Simulation summary

In₂Sc₂SeTe₃ [R3̄m] by r2SCAN → enthalpy of formation -1.06 eV atom⁻¹
Lu₆N₉NaSn₂ [P3̄1m] by r2SCAN+rVV10 → enthalpy of formation -1.41 eV atom⁻¹
GeMgN₂ [Pmc2₁] by r2SCAN → enthalpy of formation -0.70 eV atom⁻¹
Au₅Sc₆ [Immm] by r2SCAN → enthalpy of formation -0.75 eV atom⁻¹
CdIr₂Se₄ [Fd3̄m] by r2SCAN → enthalpy of formation -0.48 eV atom⁻¹
BLi₃O [R3̄m] by r2SCAN → enthalpy of formation -1.25 eV atom⁻¹
AuBiPb₂S₄ [Cm] by rev-vdW-DF2 → enthalpy of formation -0.40 eV atom⁻¹
CaCuI₂O [C2/m], non-spin-polarized by r2SCAN+rVV10 → enthalpy of formation -1.23 eV atom⁻¹